First-principles data

* Sn3P4 (P-43m, No. 215): MS2 (remark: doubtful: it includes the strain energy of another functional's geometry) formation energy 0.04 eV/atom
* ZrPbSc2O6 (R3, No. 146): HSE06 formation energy -3.07 eV/atom